Calculated properties

r2SCAN+D3(BJ) gives Lu5SbTeO12 in P1 a formation energy of -3.10 eV per atom.
PBEsol predicts that TaNbAs4 in P2/m has a formation energy of -0.56 eV per atom.
LAK gives CuHg2AlTe4 in Pmn2_1 (remark: doubtful: it includes the strain energy of another functional's geometry) a formation energy of -0.20 eV per atom.
OFR2 predicts that B2 VRu in Pm-3m (remark: doubtful: it includes the strain energy of another functional's geometry) has a formation energy of -0.24 eV per atom.
r2SCAN+rVV10 gives Zr5In3 in Fmmm (remark: doubtful: it includes the strain energy of another functional's geometry) a formation energy of -0.33 eV per atom.
PBEsol predicts that TiTa6W5 in Immm has a formation energy of -0.08 eV per atom.
PET-OMAD-S (machine-learned potential) gives Mg3SiGe in Pmc2_1 a formation energy of -0.11 eV per atom.
SOGGA predicts that Ba4Co4Si3Ge in I4mm (remark: doubtful: it includes the strain energy of another functional's geometry) has a formation energy of -0.48 eV per atom.
r2SCAN predicts that BaScTe3 in C2/m (remark: doubtful: it relaxed to a cell whose proportions differ from the given one's by over 8%) has a formation energy of -1.47 eV per atom.
PBEsol predicts that BeZnGe2N4 in Ama2 (remark: doubtful: two programs disagree under PBEsol) has a formation energy of -0.46 eV per atom.
HSE06 gives SrMgAl3Si in P3m1 (remark: doubtful: it includes the strain energy of another functional's geometry) a formation energy of -0.17 eV per atom.
PET-OMat-S (machine-learned potential) predicts that Fe7GaAl4 in P-3m1 has a formation energy of -0.23 eV per atom.
PBEsol+D3(BJ) gives La3SeO3 in R-3 (remark: doubtful: it includes the strain energy of another functional's geometry) a formation energy of -3.17 eV per atom.
r2SCAN gives Au3Cu in R-3m a formation energy of 0.00 eV per atom. Measurements on Au3Cu (phase not stated) find a formation enthalpy of -16.1 kJ/mol (298 K).
RPA@r2SCAN predicts that NaAgGaAlO4 in I-4 (remark: doubtful: it includes the strain energy of another functional's geometry) has a formation energy of -2.11 eV per atom.
r2SCAN predicts that Mg4Ag4BiSb3 in I4mm has a formation energy of -0.21 eV per atom.
WC gives ZrNbNO3 in P2_1 (remark: doubtful: it includes the strain energy of another functional's geometry) a formation energy of -2.77 eV per atom.
r2SCAN predicts that CuPt7Au in Imm2 has a formation energy of -0.02 eV per atom.
PBEsol predicts that Ge4Si in I4_1/amd has a formation energy of 0.01 eV per atom.
r2SCAN predicts that Rb2ZrCl2I4 in C2/m has a formation energy of -1.79 eV per atom.
PET-MAD-S 1.6 (machine-learned potential) gives Cs4BeP2 in R-3m a formation energy of -0.50 eV per atom.
r2SCAN gives Ti2NiAs in P2_1/m a formation energy of -0.76 eV per atom.
r2SCAN gives Sc6As4TeS in C2/m a formation energy of -1.68 eV per atom.
SOGGA11 gives Mg6Zr3Sc5 in Amm2 a formation energy of -0.05 eV per atom.